DFT results

Compound & Symmetry & System & Functional & Remark & Result \\
\hline
otherwise H-terminated Si(110) & - & band of the Si-H stretch of SiH bonded to three Si (3 modes per cell) at the reacting site before the step Cl* + H* → HCl(g) (at two bonded surface atoms (Si-Cl and Si-H)), simulation cell of 1.3 nm² & r2SCAN+rVV10 & - & lowest harmonic normal-mode frequency within the band 2152 1/cm; ν̃_harm of the band's highest-wavenumber component 2175 1/cm \\
a free-standing (001) film of 4 cation layers cut from polar orthorhombic (Pca21) Hf0.5Zr0.5O2 & - & polar axis c, Hf and Zr in alternate planes, with 1 × (OH⁻ added on the positive face and H⁺ added on the negative face) per 26 Å² cell & one-shot HSE06 on r2SCAN+rVV10 orbitals and geometries & not checked against measurements; sensitive to the arrangement of H; the k-mesh can miss a band edge & ionization energy at the positive polar face 7.19 eV; ionization energy of the negative polar surface 7.13 eV; EA of the positively polarized surface 2.19 eV; electron affinity χ of the negatively poled surface 2.13 eV; calculated band gap (counting any surface states) 5.0 eV \\
clean (001) surface of monoclinic WO$_3$ & - & ordered monolayer of the carboxylic acid C13H26O2 (R-COOH → RCOO* + H*, R = dodecyl, H* on a surface anion), areal density 3.69 nm⁻², 2-molecule supercell & BEEF-vdW on rev-vdW-DF2 geometries & this kind of calculation missed its lab check; such changes were mostly too negative; protons moved, so the layer isn't quite the equation's product & coating-induced work function change Δφ from the vacuum level shift under flat-band conditions -1.90 eV \\
Co(CO)$_2$ adsorbed on Si-terminated CoSi$_2$(111) with 16.1 × 10¹⁴ atoms/cm² of predeposited Si & - & A = 1.12 nm² & optB88-vdW//rev-vdW-DF2 & the same calculation in rev-vdW-DF2 missed its lab check on clean surfaces & formation energy referenced to solid Co and gas-phase CH$_4$, H$_2$O and H$_2$ 2.41 eV; shift in adsorption energy vs. the clean surface (positive if weaker) 0.34 eV \\
SiF3 adsorbed on Mo(110) precovered with 14.3 Si per nm² & - & 1.12 nm² cell & rev-vdW-DF2 & this method missed its lab check on clean surfaces & formation energy taking HF(g), SiH$_4$(g) and H$_2$(g) as reference states -4.32 eV; shift in adsorption energy vs. the clean surface (positive if weaker) 0.73 eV \\
rhombohedral YOF & - & N$_{\mathrm{i}}$ & DD-RSH-CAM & a lower state may be missing; the guest may have taken a host atom's site; the host's gap may be too wide; this method missed its lab check & E(−1/−3) - E$_{VBM}$ 5.35 eV; E$_{CBM}$ - E(−1/−3) 3.17 eV \\
bare TiC(100) surface & - & - & RPBE ΔSCF on r2SCAN+rVV10 geometries & its lab check passed, but had no case like this & C 1s core-level binding energy of interior atoms in the bulk, relative to E$_F$ and calibrated against one experimental line 281.82 eV \\
a bilayer of H-WSTe (Te-W-S from the bottom) on MoSe2 midway between AbA BcB and AbA CaC stacking & - & sites lettered from the bottom, anions in capitals, strained to a common lattice & HSE06-D3(BJ) on r2SCAN+rVV10 geometries & not checked against measurements & potential step (top vacuum minus bottom vacuum) -1407.2 mV \\
amorphous In-Zn oxide (In:Zn = 1:3) & - & In atom (with a share of the trapped electrons; neighbours O at 2.05, 2.12, 2.14 and 2.41 Å; nearest metal Zn at 2.90 Å; 1.98 Å from the defect) at an O vacancy (charge 0; the missing O was bonded to 1 In and 3 Zn; nearest metals Zn at 1.7 Å, Zn at 1.8 Å, In at 2.0 Å, Zn at 2.4 Å and In at 3.3 Å) & r2SCAN & such values missed their lab check, which had only other elements; a learned potential made the glass & ¹¹⁵In NQCC (C_Q) 130 MHz; quadrupolar asymmetry 0.24 \\
L12 ZrIr$_3$ & - & - & PBEsol & not checked against measurements & electron-phonon coupling strength λ 0.397; transport EPC constant λ$_{tr}$ 0.411; logarithmically averaged phonon energy ħω_log 15.6 meV \\
CNH$_2$ adsorbed on the NiSi (010) facet terminated by nickel and silicon (b axis shortest, c axis longest) & - & - & RPBE//rev-vdW-DF2 & the same calculation in rev-vdW-DF2 missed its lab check & formation energy taking CH$_4$(g), NH$_3$(g) and H$_2$(g) as reference states 1.90 eV \\
bare RuAl(110) surface & - & C atom (bonded to 3 H and N; one of 2 alike) of intact adsorbed HNMe2, surface coverage 1.00 nm⁻² & RPBE ΔSCF on r2SCAN+rVV10 geometries & its lab check passed, but had no case like this & binding energy E$_b$ of the carbon 1s level with respect to the Fermi energy after calibration to one experimental line 285.81 eV \\
SiI$_3$N(C(CH$_3$)(NCH$_3$))(CH$_3$) surface species on (100)-oriented, Ni-terminated delta-Ni$_2$Si (axes chosen so that b < a < c) & - & - & detailed balance with unit sticking on r2SCAN+rVV10//rev-vdW-DF2 & the same calculation in rev-vdW-DF2 missed its lab check on binding energies; a lower, chelated state may have been missed; some starts fell apart, so it may be short-lived & log₁₀ of the desorption rate coefficient in s⁻¹ at 200 °C -2.6; log₁₀ of the desorption rate coefficient in s⁻¹ at 300 °C 1.4; log₁₀ of the desorption rate coefficient in s⁻¹ at 400 °C 4.1 \\
hydrogenated amorphous silicon, with 10% H (modelled as H12Si108) & - & reaction Si-Si + HF → Si-F + H-Si of one molecule with one Si-Si bond, at one 2.49 Å bond picked for a low transition state, with the attacked Si bonded to 4 Si, and the leaving Si to 4 Si at angles of 82°, 111° and 132° to the bond & r2SCAN+rVV10 & a learned potential made the glass; the highest of 2 saddles & calculated E$_g$ (Γ point, TS) 1.08 eV \\
monolayer of SnTe isostructural with SnS & - & at -1% biaxial strain, uniform polarization reversal at fixed lattice, at the transition state & r2SCAN+rVV10 & not checked against measurements & distance from 5-fold coordinated tin to the nearest tellurium atom 2.90 Å; distance from 5-coordinate Sn to its farthest Te neighbor 3.26 Å \\
rhombohedral Bi$_2$Te$_3$ & R$\bar{3}$m & C$_{\mathrm{i}}$ & HSE06 & a lower state may be missing; a charge may not be stable; this method missed its lab check & maximum stable charge state 4 e \\
gaseous GaBr3(py) & - & name: tribromo(pyridine)gallium & binary-encounter-Bethe (BEB) theory on Hartree-Fock orbitals with an ωB97M-V threshold & not checked against measurements & total electron ionization cross section at 10 eV 0.0427 Å²; total electron ionization cross section at 12 eV 1.26 Å²; total electron ionization cross section at 15 eV 4.93 Å²; total electron ionization cross section at 20 eV 10.6 Å²; total electron ionization cross section at 30 eV 18.3 Å²; total electron ionization cross section at 50 eV 24.4 Å² \\
a rearranged form of amorphous SiO2 with OH, after adsorbing 4.1 HF per nm² & - & 1.45 nm² cell & r2SCAN+rVV10 & a rebuilt layer, which a real surface needn't reach; one patch of a glass that a learned potential made & q_H from Bader charge analysis, averaged over added H with 1 O in the first coordination shell 0.65 e; average H–O bond length of added H bonded to 1 O 0.985 Å \\
asymmetric 27.8° grain boundary (2 -8 7)/(-10 4 1) (Σ13) in L12 Ni3Si & - & - & r2SCAN & may depend on the cell's size & ΔV/A 0.21 Å; minimum Si-Si distance 2.59 Å; shortest Si-Ni contact 2.18 Å; minimum Ni-Ni distance 2.29 Å \\
a-InGaZnO (In:Ga:Zn = 2:1:1) & - & In atom (bonded to 5 O; 3.66 Å from the defect) at an O vacancy holding one H (charge -1; as H on metal; the missing O was bonded to 1 In and 2 Ga; nearest metals Ga at 1.8 Å, In at 2.1 Å, Ga at 2.7 Å, In at 3.2 Å and Zn at 3.3 Å) & HSE06 on r2SCAN geometries & such values missed their lab check, which had only other elements; a learned potential made the glass; it may ionize in a larger cell; metals trap two of the electrons, and in HSE06 such forms are almost never as stable as charge +1; includes a lasting rearrangement of the glass & ¹¹⁵In NQCC (C_Q) 296 MHz \\
β-Si3N4(0001) with 6.0 NH2 and 6.0 NH per nm² & - & reaction N-H* + N-Hf(NEtMe)3* → (N)2Hf(NEtMe)2* + HNEtMe (later ligand exchange; following N-H* + Hf(NEtMe)4 → N-Hf(NEtMe)3* + HNEtMe; the grafted Hf is bonded to one NH and one NH2 of the surface), 1.50 nm² cell & transition-state theory on r2SCAN+rVV10 & this method missed its lab check on barriers & log k (base 10, s⁻¹), 100 °C 5.8; log k (base 10, s⁻¹), 200 °C 7.3; log k (base 10, s⁻¹), 300 °C 8.3; log k (base 10, s⁻¹), 400 °C 9.0 \\
Pca2_1 Hf$_{0.5}$Zr$_{0.5}$O$_2$:V with 12.5% V and 3.12% charge-compensating vacancies, both on the cation sublattice & - & fully relaxed (zero stress), one Zr$_{14}$Hf$_{13}$V$_4$O$_{64}$ SQS realization, single ferroelectric domain, Voigt axes 1 ∥ long lattice vector and 3 ∥ P counted from fluorite & PBEsol & not checked against measurements; uncertain, as one strain is very soft & piezoelectric coefficient d$_{33}$ 0.3 pm/V; piezoelectric coefficient d$_{31}$ -109.6 pm/V; piezoelectric coefficient d$_{32}$ -3.4 pm/V; piezoelectric coefficient d$_{15}$ -118.6 pm/V; piezoelectric coefficient d$_{24}$ 12.1 pm/V \\
a 2-atom Ta cluster on bare wurtzite ZnO(10-10) & - & lowest form found, including any reaction with the surface & r2SCAN+rVV10 & it reacts with the surface, and a lower structure may well be missing & minimum Ta–Ta distance within the cluster 3.23 Å; shortest interatomic distance to O in the surface 1.80 Å; Bader charge transfer from the cluster to the support (positive when the cluster loses electrons) 5.03 e; Hirshfeld-partitioned net spin moment on the supported cluster 0.4 μB; adhesion energy relative to the free cluster frozen in its supported geometry (positive = bound) 15.88 eV \\
bare Cu$_2$O(111) surface & - & reaction Cu(HCOO)* + H* (on O) → Cu vacancy holding 1 H + Cu(HCOO)(g) at a top Cu atom (originally bonded to 1 O), cell area 1.24 nm² & rev-vdW-DF2//r2SCAN+rVV10 & not checked against measurements; its electronic state is in doubt & desorption energy of the volatile etch product 3.45 eV \\
amorphous Al$_2$O$_3$ surface with OH at an areal density of 7.2 nm⁻² & - & surface Al atom (bonded to 4 O, and to C of the adsorbate; 1.5 Å below the adsorbate-free surface's top heavy atom) beside reacted InMe3 (split into C2H6In (on O) and CH3 (on Al)), surface coverage 0.90 nm⁻² & HSE06 ΔSCF on r2SCAN+rVV10 geometries & its lab check passed, but had no case like this; one small patch, and a learned potential made the glass; the surface is metastable, as it has a lower form; other products may be lower & Al 2p3/2 binding energy shift relative to the substrate peak -0.13 eV \\
gaseous SiEt3⁻ & - & singlet, anion of: triethylsilicon & ωB97X-D3(BJ) & - & Si–C distance (center to ligand) 1.953 Å; angle between two Si–C bonds 98 deg \\
decomposition of surface-bound BH$_2$Cl to surface-bound BHCl and hydrogen adatom on W(110) & - & - & RPBE//rev-vdW-DF2 & - & forward barrier E$_a$,fwd, referenced to the adsorbed reactant 0.44 eV; apparent activation energy relative to the gas-phase reactant -1.69 eV \\
a-InGaZnO$_4$ (cooling rate 3 K/ps) & - & Ga atom (neighbours O at 1.82, 1.86, 1.87 and 1.90 Å; nearest metal Zn at 2.98 Å; 4.54 Å from the defect) at an O vacancy (charge +1; the missing O was bonded to 1 Ga and 2 Zn; nearest metals Ga at 1.8 Å, Zn at 2.1 Å, Zn at 2.1 Å, Zn at 3.2 Å and Zn at 3.5 Å) & r2SCAN & not checked against measurements; a learned potential made the glass; this method's Ga and In couplings were 30 to 70% too small in two measured radicals; the isotropic part lacks core polarization; this form is never the stable one in HSE06 & isotropic ⁶⁹Ga hyperfine interaction A$_{iso}$ 85.5 MHz; principal hyperfine parameter A$_{ii}$(⁶⁹Ga), smallest by absolute value 82.4 MHz; intermediate-magnitude principal value of the ⁶⁹Ga hyperfine tensor 82.9 MHz; largest-magnitude principal value of the ⁶⁹Ga hyperfine tensor 91.0 MHz \\
gaseous MgCl(NCO) & - & name: chloro(isocyanato)magnesium & ωB97M-V//ωB97X-D3(BJ) & - & change in cation energy upon geometry optimization from the neutral structure -0.24 eV; E(anion, optimized) − E(anion, neutral geometry) -0.59 eV \\
alpha-GeTe & - & Ni$_{\mathrm{i}}$, μ$_i$ = μ$_i$(pure element) for every species & rev-vdW-DF2 with HSE06 band edges & a lower state may be missing; not checked against measurements & defect formation energy E^f for a mid-gap Fermi level 0.63 eV; most stable charge state with the Fermi level at midgap 0.00 e \\
monoclinic HfO$_2$ & P2$_1$/c & Be$_{\mathrm{Hf}}$, total magnetic moment 0 μB for q = 0 and 1 μB for q = -1, metastable configuration at q = -1 & HISS & it has rearranged away from the named sites; the same atoms are lower as another defect; one charge is never the lowest (negative U); this method missed its lab check & E(0/−1) - E$_{VBM}$ 2.42 eV; E$_{CBM}$ - E(0/−1) 4.15 eV \\
gaseous WCl5(OH2) & - & name: aquapentachlorotungsten & ωB97M-V without VV10//ωB97X-D3(BJ) & - & permanent dipole moment (PDM) 3.79 D \\